Simulation summary

a free-standing (100) film of 5 cation layers cut from α-PbO2-type (Pbcn) TiO2, indexed on a 4.5 × 5.5 × 4.9 Å cell, bare
functional: LDA on r2SCAN+rVV10 geometries
remark: not checked against measurements; these methods wrongly put other TiO2 phases below rutile
total energy minus that of the bulk rutile (P42/mnm) phase: 478.3 meV per cation
bulk energy of the corresponding polymorph with respect to rutile (P42/mnm): -28.2 meV per cation